Simulation summary

AgFeSc₂(1 1 0) surface (space group P4/mmm), 8.8 Å film | HISS+SOC (remark: doubtful: it includes the strain energy of another functional's geometry) | surface energy 1.83 J/m2
Ti6Ni7Al16 (space group Fm-3m), neutral Ti vacancy, 29-atom cell, from the pure elements | GGA-PBEsol | formation energy 2.57 eV